{"formula": "model SiOCH: methylated a-SiO₂, 2.8 Si-CH₃ nm⁻², 1.4 OH nm⁻²", "case": "RuO4 adsorbed on a full inhibitor layer of acetic acid (bound by AcOH + OH* → C2H3O2* + H2O; 0.7 per nm²), surface cell area 1.45 nm²", "xc": "rev-vdW-DF2//r²SCAN+rVV10", "remark": "not checked against measurements; one patch of a glass that a learned potential made; the slab may have a lower form", "molecular ΔE_ads (negative for binding) [eV]": -0.46}